Computed values

According to r²SCAN, hexagonal BaZnCu in #187 (using the BaAuCu cell parameters) has a near-Fermi-level density of states (DOS, window half-width ≈ 0.2 eV) of 0.673 states/eV per atom, an average band velocity magnitude at EF of 5.295 10⁵ m/s, an intraband plasma frequency ωp (isotropic average) of 4.946 eV, an intraband plasma energy for polarisation parallel to the basal plane of 5.261 eV, a (ρλ)_avg over directions of 13.26 10⁻¹⁶ Ω m² and a ρλ perpendicular to the c-axis of 12.54 10⁻¹⁶ Ω m². According to r2SCAN+SOC, monoclinic molybdenum diphosphide in #12 has a near-Fermi-level density of states (DOS, window half-width ≈ 0.2 eV) of 0.222 states/eV per atom. According to HSE, tetragonal Ir2ZnGe in #123 has a near-Fermi-level density of states (DOS, window half-width ≈ 0.2 eV) of 0.217 states/eV per atom, a polycrystalline shear modulus in the Voigt-Reuss-Hill approximation of 51.55 GPa, a Young's modulus E in the Hill approximation of 144.2 GPa, an elastic tensor component C11 of 334.0 GPa, an elastic tensor component C12 of 203.4 GPa and an elastic tensor component C13 of 193.7 GPa. At the WC level, orthorhombic SrInZn2Ga in #44 shows a near-Fermi-level density of states (DOS, window half-width ≈ 0.2 eV) of 0.348 states/eV per atom. At the BLYP level, tetragonal NbNi2Si2 in #139 shows a near-Fermi-level density of states (DOS, window half-width ≈ 0.2 eV) of 0.605 states/eV per atom. According to r²SCAN, tetragonal titanium monosilicide in #123 (using the TiAl cell parameters) (remark: doubtful) has a near-Fermi-level density of states (DOS, window half-width ≈ 0.2 eV) of 0.500 states/eV per atom. According to GGA-PBEsol, trigonal Al2B2P3As in #156 (applied [0001]–[11-20] shear of +1.5%) has a near-Fermi-level density of states (DOS, window half-width ≈ 0.2 eV) of 0.086 states/eV per atom, a strain-induced change in total energy of 0.444 meV per atom and a shearing stress of 0.585 GPa. At the WC level, TaCuGe2 in P4/mmm shows a near-Fermi-level density of states (DOS, window half-width ≈ 0.2 eV) of 0.522 states/eV per atom and an average band velocity magnitude at EF of 5.713 10⁵ m/s. According to r²SCAN, trigonal TaHfInC in #164 (using the TaNbInC cell parameters) has a near-Fermi-level density of states (DOS, window half-width ≈ 0.2 eV) of 0.270 states/eV per atom. At the SCAN+rVV10 level, HgCu4 in I4/m shows a near-Fermi-level density of states (DOS, window half-width ≈ 0.2 eV) of 0.275 states/eV per atom. At the r2SCAN+D3(BJ)-ATM level, hexagonal Mg2PtSi in #194 shows a near-Fermi-level density of states (DOS, window half-width ≈ 0.2 eV) of 0.221 states/eV per atom. At the GGA-PBEsol level, monoclinic Sc3Se2S2 in #12 (+1% isotropic strain within the (001) plane) shows a near-Fermi-level density of states (DOS, window half-width ≈ 0.2 eV) of 0.286 states/eV per atom, a strain-induced change in total energy of 1.984 meV per atom and an average of the two in-plane principal stresses (tension taken as positive) of 1.515 GPa. According to HSE06+D3(BJ), trigonal Hf2ZrSeTe5 in #156 (under an applied pressure of 8 GPa) has a near-Fermi-level density of states (DOS, window half-width ≈ 0.2 eV) of 0.230 states/eV per atom. According to rev-vdW-DF2, rhombohedral TaNbTi2C3 in #160 (using the TaNbW2C3 cell parameters) has a near-Fermi-level density of states (DOS, window half-width ≈ 0.2 eV) of 0.492 states/eV per atom. At the HISS level, delafossite PdCoO2 in R-3m (at 2.5 GPa) shows a near-Fermi-level density of states (DOS, window half-width ≈ 0.2 eV) of 0.067 states/eV per atom. At the r²SCAN level, tetragonal TaAg2Al3 in #99 shows a near-Fermi-level density of states (DOS, window half-width ≈ 0.2 eV) of 0.408 states/eV per atom. According to r²SCAN, cubic rhenium in #223 has a near-Fermi-level density of states (DOS, window half-width ≈ 0.2 eV) of 1.005 states/eV per atom. According to HISS, trigonal Zr2TaVN4 in #156 (remark: doubtful: the average over energy may be far from the value at the Fermi level itself, and can even change the other way) has a near-Fermi-level density of states (DOS, window half-width ≈ 0.2 eV) of 0.183 states/eV per atom. At the r²SCAN level, trigonal BaLaPd2As2 in #164 shows a near-Fermi-level density of states (DOS, window half-width ≈ 0.2 eV) of 0.261 states/eV per atom, an intraband plasma frequency ωp (isotropic average) of 3.403 eV, an intraband plasma energy for polarisation parallel to the basal plane of 4.150 eV, a (ρλ)_avg over directions of 28.26 10⁻¹⁶ Ω m² and a ρλ perpendicular to the c-axis of 19.01 10⁻¹⁶ Ω m². At the rev-vdW-DF2 level, orthorhombic HgSnSe in #67 (+2% isotropic strain within the (001) plane) shows a near-Fermi-level density of states (DOS, window half-width ≈ 0.2 eV) of 0.119 states/eV per atom and an average of the two in-plane principal stresses (tension taken as positive) of 1.857 GPa. According to GGA-PBEsol, tetragonal Nb2Ni in #140 has a near-Fermi-level density of states (DOS, window half-width ≈ 0.2 eV) of 1.179 states/eV per atom, a polycrystalline shear modulus in the Voigt-Reuss-Hill approximation of 65.41 GPa, a Young's modulus E in the Hill approximation of 177.6 GPa, an elastic tensor component C11 of 297.4 GPa, an elastic tensor component C12 of 180.9 GPa and an elastic tensor component C13 of 145.9 GPa. At the LAK level, trigonal Ir2In3 in #164 shows a near-Fermi-level density of states (DOS, window half-width ≈ 0.2 eV) of 0.548 states/eV per atom. According to GGA-PBEsol, orthorhombic CuPS in #31 has a near-Fermi-level density of states (DOS, window half-width ≈ 0.2 eV) of 0.359 states/eV per atom. According to GGA-PBEsol, monoclinic SnSi4 in #12 (using the GeSi4 cell parameters) has a near-Fermi-level density of states (DOS, window half-width ≈ 0.2 eV) of 0.045 states/eV per atom.